Computed values

[DFT-r2SCAN] diamond cubic Si (space group Fd-3m): calculated smallest direct gap = 2.745 eV; vs observed: smallest direct gap = 3.4 eV (298 K, at Γ)
[DFT-PBEsol] CeC3O6H3 (space group R3m), +1% biaxial strain in the (0001) plane: net moment = 0.08 μB/atom
[PET-OMAD-S+D3(BJ) (machine-learned potential)] C3Si3N8 (space group P-6): volume = 8.1 Å³/atom
[optB88-vdW] trigonal ordered HfS0.5Se1.5 (space group P3m1) (remark: doubtful: it includes the strain energy of another functional's geometry): energy of formation = -1.52 eV/atom
[DFT-r2SCAN] PdPt2NiSi4 (space group Pm): mean distance from the Pd site to its 10 nearest neighbours = 2.634 Å
[DFT-PBE] tetragonal RuFe2Ni (space group P4/mmm), under an applied pressure of 20 GPa: change in volume = -9.898 %
[DFT-PBE] tetragonal NbZr2O6 (space group I4/mmm): density of states within about 0.2 eV of the Fermi level = 0.540 states/eV per atom
[MS2] rhombohedral bismuth sulphide (space group R-3m): calculated band gap = 0.67 eV; vs observed: Bi2S3 (orthorhombic, Pnma): band gap = 1.3 eV
[DFT-PBEsol] orthorhombic Hf4Zr3Sn (space group Pmm2), ε_[010] = -0.5%, uniaxial: volume = 21.7 Å³/atom
[rev-vdW-DF2] trigonal Ge2ScGaTe5 (space group P3m1): density = 5.948 g/cm³, mean distance to the nearest neighbour = 2.849 Å, lattice constant a = 4.120 Å, mean distance from the Sc site to its 6 nearest neighbours = 2.924 Å
[DFT (LDA)] GeBiSbTe4, sheet, +4% uniaxial strain in its plane, at right angles to a shortest lattice vector: electron affinity = 4.78 eV
[r2SCAN+rVV10] monoclinic TaVMoO8 (space group Cm), ε_[001] = -1%, uniaxial: hole mass (harmonic mean over directions) = 2.248 m_e
[DFT-PBEsol] MnP-type platinum monogermanide (space group Pnma), ε_[010] = -1%, uniaxial: density of states within about 0.2 eV of the Fermi level = 0.242 states/eV per atom, energy relative to the unstrained cell = 0.365 meV/atom, uniaxial stress, positive in tension = -0.969 GPa
[HSE06@PBE] orthorhombic lead(II) zirconate (space group Cmcm): calculated smallest direct gap = 3.128 eV
[GFN1-xTB (tight binding)] monoclinic ordered Hf0.25Ti0.75O2 (space group Cm) (remark: doubtful): mean electron mass = 2.99 m_e
[DFT-PBEsol] L12 Pt3In (space group Pm-3m): density of states within about 0.2 eV of the Fermi level = 0.734 states/eV per atom, mean Fermi velocity = 3.996 10⁵ m/s
[DFT-r2SCAN] rhombohedral ordered Na0.5Li0.5TaO3 (space group R32) (remark: doubtful: it includes the strain energy of another functional's geometry): energy of formation = -2.93 eV/atom
[DFT-r2SCAN] tetragonal YPbPSe (space group P4/mmm), in the YPbPS lattice (remark: doubtful): density of states within about 0.2 eV of the Fermi level = 0.037 states/eV per atom
[DFT-PBEsol] hexagonal trisodium arsenide (space group P63/mmc) (remark: doubtful: the gap is so narrow that the bands may be crossed or inverted): calculated band gap = 0.13 eV
[AM05] trigonal ordered Mg0.5Zn0.5O (space group P3m1), P3m1 ordering, 12% unlike pairs (remark: doubtful: it includes the strain energy of another functional's geometry): energy relative to the P3m1 order with 38% unlike pairs = 3.368 meV/atom
[GFN1-xTB (tight binding)] B4N3P (space group P-6m2) (remark: doubtful: it relaxed to a cell whose proportions differ from the given one's by over 8%): lowest optical phonon at the zone centre (negative if imaginary) = -728.1 cm⁻¹
[PBE+D3] Ga3InN4 (space group P-43m): energy of formation = -0.31 eV/atom
[DFT-PBE] monoclinic ordered W0.6Mo0.4 (space group C2/m), ε_biax = -2% in the (010) plane: longest distance from Mo to its first shell of neighbours = 2.764 Å, strain normal to the (010) plane = 1.767 %
[DFT-PBEsol] tetragonal TaMoC2 (space group P4/mmm), in the TaNbC2 lattice: mean distance to the nearest neighbour = 2.221 Å, mean distance from the Mo site to its 6 nearest neighbours = 2.223 Å